Formula  Space group  System  Theory  Remark  Result
zincblende GaAs  -  hydrogen–nitrogen defect pair (H(i)–N(As)), in its lowest form at each charge  HSE  -  relaxation volume of the defect with charge +1, electron chemical potential at the VBM -9.0 Å^3; relaxation volume in charge state +1 with the Fermi level at the conduction band minimum 9.9 Å^3; dE_f/dε_∥ ((001) biaxial strain, tension positive, charge state +1, EF = E_VBM) 46 meV/%; dE_f/dε for uniaxial stress ∥ [110] (ε > 0 in tension, q = +1, EF = E_VBM, min. over orientations) -16 meV/%; upper limit over orientations of the formation energy vs. tensile strain slope, uniaxial stress along [110], charge +1, Fermi energy at the valence band edge 62 meV/%
amorphous multicomponent oxide with In, Ga and Zn cations in a mole ratio of 2:2:1  -  O atom (neighbours In at 2.09 Å (which has 5 O), In at 2.10 Å (6 O), In at 2.10 Å (3 O); 3.03 Å from the defect) at interstitial H (charge -1; as H on metal; nearest metals In at 1.7 Å, In at 3.1 Å, In at 3.2 Å, Ga at 3.4 Å and Ga at 3.5 Å)  r2SCAN ΔSCF  not checked against measurements; a learned potential made the glass; usually not the lowest form at this charge; includes a lasting rearrangement of the glass; without the cell's charged background, about 0.2 eV higher per unit of positive charge  ΔEB(O 1s) with respect to the pristine-film O average -1.00 eV
Y3Al5O12 garnet  -  substitutional gallium on the yttrium site (GaY)  r2SCAN with HSE06 band edges + a polaron self-interaction correction  -  no-phonon line energy for electron trapping by the defect in charge state +1 4.87 eV; Franck-Condon shift dFC for capture of an electron by a center of charge +1 1.35 eV; ⟨ħω⟩ (e⁻ capture, initial q = +1) 64 meV; Huang–Rhys factor (lower bound) for electron capture in the +1 charge state 21.0; classical barrier for nonradiative electron capture in the +1 charge state 2.28 eV; photoluminescence linewidth at room temperature for recombination of a conduction-band electron with the defect in charge state +1 0.76 eV
bare Mo(110)  -  MoCl5 adsorbed on a full inhibitor layer of butyl(dimethylamino)dimethylsilane (bound by SiMe2(nBu)(NMe2) → SiC8H20N* + ½ H2; 2.0 per nm²), less one molecule per cell,, 1.54 nm² cell  rev-vdW-DF2//r2SCAN+rVV10  not checked against measurements  adsorption energy for molecular (undissociated) adsorption, negative if favorable -6.25 eV
Mg–Zr pair (neutral atoms, isolated)  -  lowest electronic state found, spin-unrestricted  scalar-relativistic r2SCAN  -  ⟨S²⟩ value at R = 1.1 Å 6.18; ⟨S²⟩ value at R = 1.2 Å 6.20; ⟨S²⟩ value at R = 1.3 Å 6.23; ⟨S²⟩ value at R = 1.4 Å 6.26; ⟨S²⟩ value at R = 1.5 Å 6.28; ⟨S²⟩ value at R = 1.6 Å 0.00
combined attack by HF(aq) and H3O⁺(aq) on the SiON model cluster SiF3-OSi(NH2)3 with rupture of the Si–O bond  -  3 further explicit waters, etchant at 1 mol/L, its parts already together, associative path  ωB97M-V/SMD//B3LYP-D4  this method missed its lab check  electronic energy change from the isolated reactants to intermediate 3 (adduct) -136.3 kJ/mol; electronic energy of the fourth transition state relative to the separated reactants (Si-O breaks and H transfer) -119.8 kJ/mol; electronic energy of the exit-channel complex relative to the separated-reactant asymptote -139.1 kJ/mol
diamond cubic Si  Fd-3m  C on Si's site next to interstitial Cl, charge +1, C1 symmetry, local vibrational mode: the highest of 3, mainly a stretch of Si-C  r²SCAN  -  harm. freq. 670 1/cm; ω_harm (64-site cell, 1 k-point) 653 1/cm; harmonic wavenumber ν̃ with the defect's carbon-12 atom replaced by carbon-13 650 1/cm; wavenumber ν̃ in the harmonic approximation (Si-30 replacing one Si-28 atom 1.93 Å away from the defect's C) 667 1/cm
non-crystalline In2O3  -  O atom (bonded to 4 In; 3.20 Å from the defect) at an O vacancy holding one H (charge +1; as H on metal; the missing O was bonded to 4 In; nearest metals In at 1.8 Å, In at 2.6 Å, In at 2.6 Å, In at 3.6 Å and In at 3.6 Å)  r²SCAN  not checked against measurements; a learned potential made the glass; includes a lasting rearrangement of the glass; without the cell's charged background, about 0.2 eV higher per unit of positive charge; with the core hole its sign may differ  ΔEB(O 1s, initial state) with respect to the pristine-film O average -0.12 eV; initial-state oxygen 1s core-electron binding energy minus that of the same atom without the defect -0.02 eV
gaseous Zr(OEt)2⁺  -  doublet, cation of: diethoxozirconium  ωB97X-D3(BJ)  -  Hirshfeld charge q(Zr) 1.04 e; Hirshfeld charge on each ethoxo ligand -0.02 e; unpaired spin population on zirconium from Hirshfeld analysis 0.98; Hirshfeld spin population on each ethoxo ligand 0.01
dissociation of IrO2I into IrOI and O in the gas phase  -  -  r2SCAN-D4//ωB97X-D3(BJ)  not checked against measurements; includes a large, rough spin-orbit shift; a ground state's spin is unsure  bond dissociation energy (BDE) at 0 K 5.53 eV
gas-phase reaction [ZnCl(OH)]2 → 2 ZnCl(OH)  -  -  a collision-limit estimate on r2SCAN-D4//PBE0-D3(BJ)  not checked against measurements  maximum possible log10 k∞ at 200 °C, k∞ in s⁻¹ -0.3; maximum possible log10 k∞ at 300 °C, k∞ in s⁻¹ 3.0; maximum possible log10 k∞ at 400 °C, k∞ in s⁻¹ 5.2
interstitial Cl in amorphous In-Ga-Zn oxide (In:Ga:Zn = 5:1:6)  -  at a site where it rests at charge -1 as a chloride ion, with Cl bonded to Zn at 2.31 Å, Zn at 2.37 Å, In at 2.98 Å, Fermi level at the conduction band minimum, against ½Cl2  HSE  a learned potential made the glass; not checked against measurements; one site in one model  energy required to form the defect in charge state -1 -0.66 eV
gaseous Te(tBu)  -  name: (tert-butyl)tellurium  B2GP-PLYP-D3(BJ)//ωB97X-D3(BJ)  not checked against measurements  vertical ionization energy 7.95 eV; adiabatic ionisation energy 7.90 eV; E(neutral) − E(anion) with both at the neutral equilibrium geometry 1.68 eV; adiabatic electron affinity EA_ad 1.74 eV; vertical detachment energy of the anion 1.76 eV
(Sc, Nb) co-doped monoclinic Hf0.5Zr0.5O2 (P21/c) with 12.5% Sc and 12.5% Nb on the cation sites  -  stress-free, one quasi-random Hf12Zr12Sc4Nb4O64 cell  r2SCAN+rVV10  -  average Bader charge of Sc 2.12 e; average Bader charge of Hf 2.72 e; average Bader charge of Zr 2.68 e; average Bader charge of Nb 2.88 e; average Bader charge of O -1.33 e
gas-phase dissociative ionization e⁻ + Al(C5Me5)Me2 → AlMe2 + C5Me5⁺ + 2 e⁻  -  -  ωB97M-V//ωB97X-D3(BJ)  not checked against measurements  thermodynamic threshold (T = 0 K) 10.24 eV
one extra H2O molecule (intact or dissociated into two OH groups) in amorphous In-Ga-Zn-O (In:Ga:Zn = 3:2:1)  -  at a site beside a void where it rests at charge 0 as two hydroxyls, with O bonded to Ga at 1.92 Å, In at 2.19 Å, In at 2.40 Å, and O bonded to In at 2.07 Å, In at 2.13 Å, Fermi level at the conduction band minimum, against water vapour  HISS  a learned potential made the glass; not checked against measurements, and a related check on crystals missed; without dispersion; one site in one model  energy required to form the defect in charge state 0 -1.30 eV
amorphous InGaZnO4 of low density (4.75 g/cm³)  -  In atom (bonded to 5 O; 3.44 Å from the defect) at interstitial H (charge -1; as a hydroxyl; nearest metals Ga at 2.5 Å, Zn at 2.7 Å, In at 2.8 Å, In at 3.1 Å and In at 3.1 Å)  HSE06 on r2SCAN geometries  such values missed their lab check, which had only other elements; a learned potential made the glass; metals trap two of the electrons, and in HSE06 such forms are almost never as stable as charge +1; includes a lasting rearrangement of the glass  quadrupole coupling constant C_Q of ¹¹⁵In 386 MHz
wet-etch step in which aqueous OH⁻ breaks the Ga-P bond of the GaP cluster model Ga(OH)2(H2O)-PH2  -  6 further explicit waters, etchant at 1 mol/L, an alternative to the lowest path found, hydrolysis  ωB97M-V/C-PCM//B3LYP-D4  this method missed its lab check; the metal has fewer neighbors than in many solids, so may react far more easily than its film; the metal may hold too few waters; ωB97M-V's barriers on metals are below measured ones  Gibbs free energy barrier at 25 °C (largest rise from the reactants or any preceding minimum) 117.6 kJ/mol
surface reaction Al(C2H5)3* + TiF4* ⟶ Al(C2H5)3F* + TiF3* on the Al-terminated Al3Ti(110) slab  -  -  harmonic transition-state theory on RPBE//rev-vdW-DF2  only an estimate, as no saddle converged; a reactant or product has no intact minimum  log10 of the reverse rate constant in s⁻¹ at 300 °C, per site at unit coverages 6.9
Ir  Fm-3m  free-standing 1.16 nm thick (100) film, 6 atomic layers, with 6.7 N atoms/nm² adsorbed in an ordered layer on the top face, 300 K, current along [011]  RPBE on rescaled r2SCAN geometries  not checked against measurements  ballistic electrical conductance per unit transverse length 18.8 G₀/nm; ballistic conductance per unit cross-sectional area 1.25 ×10¹⁵ S/m²; conductance per unit cross section relative to bulk in the ballistic limit 0.627; (σ/τ)/(σ/τ)_bulk at equal constant τ 0.411; ballistic conductance normalised by that of the bare film for the same transport direction 0.744
amorphous Si3N4 with 4.3 NH2 and 4.3 NH per nm²  -  MoO2Cl2 adsorbed on a full inhibitor layer of butylamine (bound by BuNH2 → C4H11N*; 1.7 per nm²), 1.16 nm² cell, gas at 10 Pa  transition-state theory on r2SCAN+rVV10  not checked against measurements; one patch of a glass that a learned potential made; the slab has a lower form; with estimated vibrations  log10 θ_mol,eq (fractional, non-reactive) at 400 °C -0.2
diamond-cubic Ge  Fd-3m  Bi on Ge's site next to a vacancy of Ge, net spin 2 μB at charge -1 and 1 μB at charge -2  r²SCAN  the spin is unsure; depends on the cell's size; such values missed their lab check  photoluminescence linewidth at 0 K for recombination of a conduction-band electron with the defect in charge state -1 0.03 eV; FWHM at 0 K of the luminescence from hole capture by a centre of charge -2 0.02 eV
glassy HfSiO4  -  reaction Hf-O + H2 → Hf-H + H-O of one molecule with one Hf-O bond, at one 2.24 Å bond picked as typical, with the attacked Hf bonded to 6 O, and the leaving O to 1 Si and 2 Hf at angles of 104° and 127° to the bond  r2SCAN on r2SCAN+rVV10 geometries  not checked against measurements; a learned potential made the glass; the search is unsure in glasses with a metal  energy of the unreacted molecule adjacent to the bond vs. the isolated molecule and guest-free glass 0.03 eV
pristine (100) surface of TiN  -  reaction RuCp2 → Ru(C5H5)* + C5H5* (RuCp2 = bis(cyclopentadienyl)ruthenium), 1.16 nm² cell, gas at 10 Pa  transition-state theory on r2SCAN+rVV10  this method missed its lab check on sticking probabilities; a structure isn't fully relaxed; with estimated vibrations  log10 of the frequency factor for reaction of the adsorbed molecule in s⁻¹ at 250 °C 12.4; log10 of the rate constant from the adsorbed state in s⁻¹ at 250 °C -8.3
Sn(NMe2)4 adsorbed on dried amorphous SiO2, with strained, exposed Si and 1.4 free OH per nm²  -  coverage 0.69 per nm², intact  RPBE-D3//r2SCAN+rVV10  the same calculation in r2SCAN+rVV10 missed its lab check; one small patch, and a learned potential made the glass; the surface is metastable, as it has a lower form  adsorption energy (negative if bound) -2.89 eV
gas-phase dissociative electron attachment e⁻ + MoOCl(OiPr) → MoO(OiPr)⁻ + Cl  -  -  B2GP-PLYP-D3(BJ)//ωB97X-D3(BJ)  not checked against measurements  thermodynamic threshold (T = 0 K) 3.46 eV
(-311) twin grain boundary of β-Ga2O3  -  -  r²SCAN  -  d_min(Ga-Ga) 2.93 angstrom; d_min(Ga-O) 1.82 angstrom; d_min(O-O) 2.49 angstrom
non-crystalline Ga-Zn oxide of metal composition Ga:Zn = 1:5  -  O atom (bonded to 4 Zn; 2.61 Å from the defect) at an O vacancy holding one H (charge -1; as H on metal; the missing O was bonded to 2 Ga and 1 Zn; nearest metals Ga at 1.7 Å, Zn at 1.8 Å, Ga at 2.5 Å, Zn at 3.1 Å and Zn at 3.3 Å)  LAK on r2SCAN geometries  such values missed their lab check; a learned potential made the glass; metals trap two of the electrons, and in HSE06 such forms are almost never as stable as charge +1; the sign means little, as η is near 1  nuclear quadrupole coupling constant C_Q of ¹⁷O -1.67 MHz
bare α-Al2O3(0001)  -  ligand transfer O* + MoF6 → O-MoF5* + F*, which hands F to a top Al atom (originally bonded to 3 O), 1.37 nm² cell  HSE06-D3(BJ)//r2SCAN+rVV10  not checked against measurements  activation energy from the adsorbed state 0.02 eV; TS energy relative to separated reactants -2.19 eV; maximum energy climb along the reaction path, from any state to a later one 0.02 eV
polar orthorhombic (Pca21) HfO2 with Y on 6.25% of the cation sites and compensating vacancies on 1.56% of the O sites  -  (111) film at +3% biaxial strain, one quasi-random Hf30Y2O63 cell, single domain, axis 1 the long one and 3 along the polarization as counted from fluorite  GGA-PBEsol  not checked against measurements  piezoelectric stress constant e31 -3.92 C/m²; piezoelectric stress constant e32 -2.54 C/m²; piezoelectric stress constant e15 -0.61 C/m²; piezoelectric stress constant e24 0.70 C/m²
the gas-phase dissociative ionization e⁻ + RuO2Cl2 → RuO2Cl + Cl⁺ + 2 e⁻  -  -  B2GP-PLYP-D3(BJ)//ωB97X-D3(BJ)  not checked against measurements  thermodynamic threshold (T = 0 K) 15.37 eV
the reaction CH3NH* → CH2NH* + H* on Si-terminated TaSi2(10-12)  -  -  harmonic transition-state theory on rev-vdW-DF2  this method missed its lab check on barriers  log₁₀ of the forward rate constant kf (s⁻¹) at 200 °C -2.5; log₁₀ of the forward rate constant kf (s⁻¹) at 300 °C 0.1; log₁₀ of the forward rate constant kf (s⁻¹) at 400 °C 2.0